Calculated properties

We ran rev-vdW-DF2 on the reaction Mo(CH3)I3* + H* → MoI3* + CH4* on Mo(110) (remark: this method puts whole depositions too far uphill; a bond is so stretched that an adsorbate may be little more than its pieces) and found that its reaction energy (each species adsorbed separately) is 0.30 eV.
We ran RPBE//r2SCAN+rVV10 on the reaction SiMe2(NMe2)2 → SiMe2(NMe2)* + NMe2* (SiMe2(NMe2)2 = bis(dimethylamino)dimethylsilane) on bare Ru(0001) (1.01 nm² cell) (remark: not checked against measurements) and found that its reaction energy (from the separated reactants to the adsorbed products) is 0.79 eV.